Task: estimate the rev-vdW-DF2 result for CH3CH adsorbed on the (110) facet of Mo5Si3 with Si as the terminating layer.
Answer: shortest interfacial C–Si bond, adsorbate C to surface Si 1.93 Å, C–H bond length in the adsorbate 1.10 Å and C–C bond length in the adsorbate 1.53 Å

Task: estimate the rev-vdW-DF2 result for CH3CH2CH2C adsorbed on C49 TiSi2(021) with Si termination (a < c < b setting).
Answer: shortest interfacial C–Si bond, adsorbate C to surface Si 1.85 Å, shortest interfacial C–Ti bond, adsorbate C to surface Ti 2.41 Å and maximum C-C bond length within the adsorbate 1.56 Å

Task: estimate the rev-vdW-DF2 result for CH2CHCH2 adsorbed on Si-terminated NiSi2(111).
Answer: shortest interfacial C–Si bond, adsorbate C to surface Si 1.94 Å, C–H bond length in the adsorbate 1.10 Å and C–C bond length in the adsorbate 1.55 Å

Task: estimate the rev-vdW-DF2 result for cyclo[C(CH2CH3)(SiCl3)CHCHCHCH] adsorbed on Ni/Si-terminated NiSi(010) (axes b < a < c).
Answer: shortest interfacial C–Si bond, adsorbate C to surface Si 1.94 Å, shortest interfacial C–Ni bond, adsorbate C to surface Ni 2.16 Å, maximum C-C bond length within the adsorbate 1.55 Å, C–Si bond length in the adsorbate 1.94 Å and Si–Cl bond length in the adsorbate 2.06 Å

Task: estimate the rev-vdW-DF2 result for SiC adsorbed on the (110) facet of Mo3Si with Si as the terminating layer.
Answer: shortest interfacial C–Si bond, adsorbate C to surface Si 1.79 Å, shortest interfacial C–Mo bond, adsorbate C to surface Mo 2.11 Å, shortest silicon-silicon bond from adsorbate to surface 2.45 Å, shortest interfacial Si–Mo bond, adsorbate Si to surface Mo 2.81 Å and C–Si bond length in the adsorbate 1.83 Å

Q: What does rev-vdW-DF2 give for C2H4 adsorbed on Si-terminated TiSi(210) (axes b < c < a)?
A: The shortest interfacial C–Si bond, adsorbate C to surface Si is 2.15 Å, the shortest interfacial C–Ti bond, adsorbate C to surface Ti is 2.14 Å, the shortest interfacial H–Ti bond, adsorbate H to surface Ti is 2.14 Å, the longest intra-adsorbate C-H bond length is 1.13 Å and the C–C bond length in the adsorbate is 1.48 Å.

Task: estimate the rev-vdW-DF2 result for CCCCC on the silicon-terminated PtSi(011) surface, Miller index referred to axes b < a < c.
Answer: shortest interfacial C–Si bond, adsorbate C to surface Si 1.81 Å and maximum C-C bond length within the adsorbate 1.36 Å

Task: estimate the rev-vdW-DF2 result for SiCl3CH2CHCH2 on the silicon-terminated IrSi(011) surface, Miller index referred to axes b < a < c.
Answer: shortest interfacial C–Si bond, adsorbate C to surface Si 1.89 Å, shortest interfacial C–Ir bond, adsorbate C to surface Ir 2.21 Å, maximum C-C bond length within the adsorbate 1.54 Å, C–Si bond length in the adsorbate 1.87 Å and longest intra-adsorbate Si-Cl bond length 2.06 Å